Sc₂Cu₃Ga (Fmmm, no. 69) | DFT (r2SCAN) | σ_abs/V for a small spherical nanoparticle in water at λ = 400–700 nm 24 μm²/μm³ | σ_abs/V for a small spherical nanoparticle in water at λ = 700–1350 nm 5.4 μm²/μm³
MgHfPd₄Zn₂ (P4/mmm, no. 123) | DFT (r2SCAN) | σ_abs/V for a small spherical nanoparticle in water at λ = 400–700 nm 20 μm²/μm³ | σ_abs/V for a small spherical nanoparticle in water at λ = 700–1350 nm 6.5 μm²/μm³
Co₂AuTe₄ (Fd-3m, no. 227) | DFT (r2SCAN) | σ_abs/V for a small spherical nanoparticle in water at λ = 400–700 nm 16 μm²/μm³ | σ_abs/V for a small spherical nanoparticle in water at λ = 700–1350 nm 5.7 μm²/μm³
CaLaMgIn (F-43m, no. 216) | DFT (r2SCAN) | σ_abs/V for a small spherical nanoparticle in water at λ = 400–700 nm 23 μm²/μm³ | σ_abs/V for a small spherical nanoparticle in water at λ = 700–1350 nm 5.7 μm²/μm³
Pd₂Pt₂Au₃ (C2/m, no. 12) | DFT (r2SCAN) | σ_abs/V for a small spherical nanoparticle in water at λ = 400–700 nm 17 μm²/μm³ | σ_abs/V for a small spherical nanoparticle in water at λ = 700–1350 nm 3.1 μm²/μm³
MgIr2Cu (C2/m) | DFT (r2SCAN) | σ_abs/V for a small spherical nanoparticle in water at λ = 400–700 nm 13 μm²/μm³ | σ_abs/V for a small spherical nanoparticle in water at λ = 700–1350 nm 4.4 μm²/μm³
NbN (P-62m) | DFT (r2SCAN) | σ_abs/V for a small spherical nanoparticle in water at λ = 400–700 nm 9.5 μm²/μm³ | σ_abs/V for a small spherical nanoparticle in water at λ = 700–1350 nm 4.7 μm²/μm³
TiPd8Al2 (Immm) | DFT (r2SCAN) | σ_abs/V for a small spherical nanoparticle in water at λ = 400–700 nm 11 μm²/μm³ | σ_abs/V for a small spherical nanoparticle in water at λ = 700–1350 nm 4.0 μm²/μm³
Ca2IrPtSn4 (Amm2) | DFT (r2SCAN) | σ_abs/V for a small spherical nanoparticle in water at λ = 400–700 nm 15 μm²/μm³ | σ_abs/V for a small spherical nanoparticle in water at λ = 700–1350 nm 6.9 μm²/μm³
Mg₄IrAg₂ (R-3m, no. 166) | DFT (r2SCAN) | σ_abs/V for a small spherical nanoparticle in water at λ = 400–700 nm 19 μm²/μm³ | σ_abs/V for a small spherical nanoparticle in water at λ = 700–1350 nm 6.5 μm²/μm³
YSc₃Ni₄ (R-3m, no. 166) | DFT (r2SCAN) | σ_abs/V for a small spherical nanoparticle in water at λ = 400–700 nm 22 μm²/μm³ | σ_abs/V for a small spherical nanoparticle in water at λ = 700–1350 nm 7.6 μm²/μm³
BaAu₂InGe (P4/nmm, no. 129) | DFT (r2SCAN) | σ_abs/V for a small spherical nanoparticle in water at λ = 400–700 nm 21 μm²/μm³ | σ_abs/V for a small spherical nanoparticle in water at λ = 700–1350 nm 6.7 μm²/μm³
LaNiGa2Al4 (P4/mmm) | DFT (r2SCAN) | σ_abs/V for a small spherical nanoparticle in water at λ = 400–700 nm 11 μm²/μm³ | σ_abs/V for a small spherical nanoparticle in water at λ = 700–1350 nm 5.2 μm²/μm³
Li₃Cu₄Ga₂ (P-3m1, no. 164) | DFT (r2SCAN) | σ_abs/V for a small spherical nanoparticle in water at λ = 400–700 nm 39 μm²/μm³ | σ_abs/V for a small spherical nanoparticle in water at λ = 700–1350 nm 1.3 μm²/μm³
ScNiRhPd (Pmmm, no. 47) | DFT (r2SCAN) | σ_abs/V for a small spherical nanoparticle in water at λ = 400–700 nm 10 μm²/μm³ | σ_abs/V for a small spherical nanoparticle in water at λ = 700–1350 nm 5.7 μm²/μm³
ordered Hf₀.₅Zr₄.₅Al (P4/mmm, no. 123) | DFT (r2SCAN) | σ_abs/V for a small spherical nanoparticle in water at λ = 400–700 nm 14 μm²/μm³ | σ_abs/V for a small spherical nanoparticle in water at λ = 700–1350 nm 4.1 μm²/μm³
La5RhTe4 (I4/mmm) | r2SCAN+rVV10 | σ_abs/V for a small spherical nanoparticle in water at λ = 400–700 nm 11 μm²/μm³ | σ_abs/V for a small spherical nanoparticle in water at λ = 700–1350 nm 16 μm²/μm³
Ba₂Pt₃ (Cmce, no. 64) | DFT (r2SCAN) | σ_abs/V for a small spherical nanoparticle in water at λ = 400–700 nm 13 μm²/μm³ | σ_abs/V for a small spherical nanoparticle in water at λ = 700–1350 nm 4.7 μm²/μm³
Ca₃Rh₄P₄ (Immm, no. 71) | DFT (r2SCAN) | σ_abs/V for a small spherical nanoparticle in water at λ = 400–700 nm 21 μm²/μm³ | σ_abs/V for a small spherical nanoparticle in water at λ = 700–1350 nm 6.2 μm²/μm³
Y₄C₂BiS (P-6m2, no. 187) | DFT (r2SCAN) | σ_abs/V for a small spherical nanoparticle in water at λ = 400–700 nm 21 μm²/μm³ | σ_abs/V for a small spherical nanoparticle in water at λ = 700–1350 nm 7.7 μm²/μm³
Sc₅Nb (Cmmm, no. 65) | DFT (r2SCAN) | σ_abs/V for a small spherical nanoparticle in water at λ = 400–700 nm 20 μm²/μm³ | σ_abs/V for a small spherical nanoparticle in water at λ = 700–1350 nm 5.3 μm²/μm³
Th₂Ni₂Te (C2/m, no. 12) | DFT (r2SCAN) | σ_abs/V for a small spherical nanoparticle in water at λ = 400–700 nm 11 μm²/μm³ | σ_abs/V for a small spherical nanoparticle in water at λ = 700–1350 nm 6.7 μm²/μm³
YRh₂Al₅ (Immm, no. 71) | DFT (r2SCAN) | σ_abs/V for a small spherical nanoparticle in water at λ = 400–700 nm 18 μm²/μm³ | σ_abs/V for a small spherical nanoparticle in water at λ = 700–1350 nm 5.5 μm²/μm³
Cu₉Ag (Cmmm, no. 65) | DFT (r2SCAN) | σ_abs/V for a small spherical nanoparticle in water at λ = 400–700 nm 29 μm²/μm³ | σ_abs/V for a small spherical nanoparticle in water at λ = 700–1350 nm 1.1 μm²/μm³